With LAK, we obtain for B20 CoSi (space group P213) (r2SCAN structure) a product of bulk resistivity and electron mean free path, ρ₀λ, for constant mean free path of 130 ×10⁻¹⁶ Ω m².
With DFT-HSE06, we obtain for ScAlGe (space group Cmcm) (r2SCAN-relaxed structure, a < c < b) a product of bulk resistivity and electron mean free path for current along a, with constant mean free path of 14.0 ×10⁻¹⁶ Ω m², a ρ₀λ product along b (constant mean free path approximation) of 25.2 ×10⁻¹⁶ Ω m², a product of bulk resistivity and electron mean free path for current along c, with constant mean free path of 23.6 ×10⁻¹⁶ Ω m² and a resistivity-mean free path product ρλ in the constant-λ approximation (from the orientationally averaged conductivity) of 19.6 ×10⁻¹⁶ Ω m².